With PBEsol, we obtain for the band of the Hf-N stretch of N bonded to two C and Hf (mixed with the skeletal bend at N bonded to two C and Hf; symmetric N-C stretch of CH3 bonded to N; one mode per cell) at the reacting site before the step O-Hf(C5H5)(NMe2)(OH)* + H2O → O-Hf(C5H5)(OH)2* + HNMe2 (earlier: HfCp(NMe2)3 binds at O-H and loses NMe2 as HNMe2, then H2O replaces the grafted group's NMe2 with OH, releasing HNMe2) on hydroxylated α-cristobalite SiO2(101) (single silanols, 4.9 OH/nm²) (1.6 nm² per periodic cell) a d_avg of the bonds involved in the stretching mode of 2.047 Å.
Calculations on a Si atom (bonded to 3 Cl and Si) of intact adsorbed Si2Cl6 on hydroxylated monoclinic ZrO2(-111), with 4.5 bridging OH per nm² (coverage 0.75 per nm²) with HSE06 ΔSCF on r²SCAN+rVV10 geometries (remark: not checked against measurements; partly dissociated, with a bond stretched by over 18%; a bond of the surface opens) yield a Si 2p3/2 core-level shift with respect to Si bound to 3 Cl and another Si in gaseous Si2Cl6 of -2.49 eV.